| compound | space group | method | result |
|---|---|---|---|
| monoclinic C<sub>12</sub>H<sub>10</sub>Co<sub>2</sub>O<sub>11</sub>S<sub>2</sub> | C2/c, monoclinic | DFT-HSE06 | calculated smallest valence-to-conduction band separation at the same k-point 3.48 eV |
| TlNpSbO₆ | Imma | DFT-r2SCAN | cell volume per atom 17.0 A^3/atom |
| Ca3Mg4Ag4 | Immm | DFT-r2SCAN | mean net atomic charge of Ca from Bader analysis 1.36 e; mean net atomic charge of Mg from Bader analysis 1.26 e; mean net atomic charge of Ag from Bader analysis -2.28 e |
| elpasolite Rb2NaAlF6 | Fm-3m | r2SCAN + SOC | valence-band split-off energy 0.032 eV; energy separation of the spin-split valence bands 0.00 meV; coefficient α of the SOC-induced valence-band spin splitting 0.00 eV Å; magnitude of the conduction-band spin splitting 0.00 meV; conduction band spin splitting parameter α<sub>c</sub> 0.00 eV Å |